Simulation summary

crystal	symmetry	case	functional	remark	highest zone-center phonon frequency [cm-1]
Cd2STe	Pmn21	at 1 GPa	PET-OMAD-S (machine-learned potential)	without LO-TO splitting	278